{"formula": "monoclinic RuY2LiO6", "sg": "P2_1/c, monoclinic", "xc": "r²SCAN", "average nearest-neighbor distance at the 8-coordinate Y site [Å]": 2.417}